Compound; Case; Method; Remark; Result
amorphous Si3N4 film surface with NH2 and NH site densities of 4.3 and 4.3 nm⁻², respectively; "reaction N-H* + Hf(NMe2)4 → N-Hf(NMe2)3* + HNMe2 (Hf(NMe2)4 = tetrakis(dimethylamido)hafnium) at a full inhibitor layer of butyltrihydroxysilane (bound by Si(nBu)(OH)3 + NH2* → SiC4H11O3* + NH3; 3.4 per nm²), less one molecule per cell,, simulation cell cross-section 1.16 nm²"; r2SCAN+rVV10; "not checked against measurements; its edge-sharing tetrahedra may be unusually reactive; one patch of a glass that a learned potential made; the reference layer relaxed to a lower form; the separated products may be too high; the slab has a lower form"; reaction energy including product desorption, relative to the separated reactants -0.23 eV
the reaction SiOH* → OH* + Si* on Ru(0001); -; r2SCAN+rVV10//rev-vdW-DF2; not checked against measurements; reaction energy for separately adsorbed reactants and products 0.79 eV